Computed values

1. monoclinic GaAl2N2P (Cm): PET-MAD-S 1.6 (machine-learned potential) bulk modulus K 152 GPa
2. BaCa2Sb2 (P-3m1): r2SCAN bulk modulus K 32 GPa
3. HgZn3SSe3 (P3m1): Stillinger-Weber (force field) bulk modulus K 66 GPa
4. cubic Ba2GaTaO6 (Fm-3m): MACE-MPA-0+D3(BJ) (machine-learned potential) bulk modulus K 155 GPa
5. CuNb5 (Cmmm): HSE06 bulk modulus K 177 GPa
6. tetragonal ZrTiZn (P4/nmm): HSE06 bulk modulus K 110 GPa
7. tetragonal SrAuSi (I-4m2): HSE06 bulk modulus K 58 GPa
8. trigonal LuMn2O6 (P-31m): SevenNet-0 (machine-learned potential) bulk modulus K 145 GPa
9. AlMo7 (P4/mmm): PBEsol bulk modulus K 251 GPa
10. hexagonal Ta4Mo3 (P6/mmm): PBEsol bulk modulus K 232 GPa
11. rhombohedral LaCuZn2 (R3m): PBEsol bulk modulus K 73 GPa
12. tetragonal BaMgPd2Zn (I-4m2): PBEsol bulk modulus K 64 GPa
13. tetragonal HfZnIn2 (P4/mmm): PET-OMAD-S (machine-learned potential) bulk modulus K 90 GPa
14. tetragonal CaIrNiP2 (I-4m2): MACE-MPA-0 (machine-learned potential) bulk modulus K 90 GPa
15. tetragonal TaVPd2Si4 (P4/mmm): PBEsol bulk modulus K 190 GPa
16. tetragonal Al2NP (P-4m2): vdW-DF3-opt2 bulk modulus K 124 GPa
17. Hf3Sn (Pm-3n): HSE06 bulk modulus K 115 GPa
18. K2SnHfTe2Se2 (P2/m): SevenNet-l3i5 (machine-learned potential) bulk modulus K 28 GPa
19. V2NbFe (Fm-3m): SevenNet-0 (machine-learned potential) bulk modulus K 209 GPa
20. RbLiZnTe2 (P3m1): SevenNet-l3i5 (machine-learned potential) bulk modulus K 23 GPa
21. tetragonal V2Si (I4/mcm): PBEsol bulk modulus K 202 GPa
22. InAs (P42/mnm): r2SCAN bulk modulus K 53 GPa [experiment: InAs (F-43m): bulk modulus = 58.4 GPa]
23. tetragonal LuY2Cu (P4/mmm): PBEsol bulk modulus K 53 GPa
24. tetragonal InGa4P3As2 (I-4m2): HSE06 bulk modulus K 77 GPa